Computed values

Calculations on Ca2Cu5Co4AuGe4O24 (space group Fddd) with r2SCAN yield a mass per unit volume of 6.70 g/cc, an energy relative to competing phases of 55 meV/atom and a cohesive energy of 4.65 eV atom⁻¹.
With r²SCAN+rVV10, we obtain for ErYO2(SeO4) (space group C2/c) a mass per unit volume of 6.41 g/cc and an energy relative to competing phases of 18 meV/atom.